Re grain-boundary diffusion in fcc Rh along the Σ5 (210)[001] symmetric tilt boundary | PBEsol (remark: the same calculation in r2SCAN missed its lab check; not relaxed in its magnetic state) | activation energy in the easiest direction minus the bulk's -2.44 eV | activation energy in the easiest direction minus the bulk's, plus the segregation energy -2.52 eV
Cl diffusion along the Σ13 (431)[-111] symmetric tilt grain boundary in fcc Cu | PBEsol (remark: the same calculation in r2SCAN missed its lab check; may depend on the cell's width) | activation energy in the easiest direction minus the bulk's -0.23 eV | activation energy in the easiest direction minus the bulk's, plus the segregation energy -1.35 eV
O diffusion along the Σ11 (113)[1-10] symmetric tilt grain boundary in bcc Mo | r2SCAN (remark: this method missed its lab check; the path in the bulk is nearly flat, and its top is unsure) | activation energy in the easiest direction minus the bulk's 0.64 eV | activation energy in the easiest direction minus the bulk's, plus the segregation energy -1.85 eV
Hf grain-boundary diffusion in fcc Ir along the Σ5 (210)[001] symmetric tilt boundary | r2SCAN (remark: this method missed its lab check; may depend on the cell's width) | activation energy in the easiest direction minus the bulk's -1.15 eV | activation energy in the easiest direction minus the bulk's, plus the segregation energy -1.93 eV
Zr diffusion along the Σ7 (21-30)[0001] symmetric tilt grain boundary in hcp Ru | r2SCAN (remark: this method missed its lab check; may depend on the cell's width) | activation energy in the easiest direction minus the bulk's -0.87 eV | activation energy in the easiest direction minus the bulk's, plus the segregation energy -3.04 eV
fluorine diffusion along the CSL heterointerface of Rh(111) and Al-terminated α-phase Al$_{2}$O$_{3}$(0001), surface cell ratio 3:1, misorientation 30°, ε1 = -2.2% and ε2 = -2.2% in Al$_{2}$O$_{3}$ | PBEsol (remark: the same calculation in r2SCAN missed its lab check; an idealized interface; some host atoms leave their sites in the lowest form; the cell's two interfaces act on each other across the thin layer) | activation energy in the easiest direction minus the bulk's -0.30 eV | activation energy in the easiest direction minus the bulk's, plus the segregation energy -2.82 eV